Simulation summary

formula; space group; theory; mean Bader charge on rhodium atoms [e]; mean Bader charge on iridium atoms [e]; mean Bader charge on palladium atoms [e]
RhIrPd; Pmmn, orthorhombic; r²SCAN; 0.09; -0.03; -0.06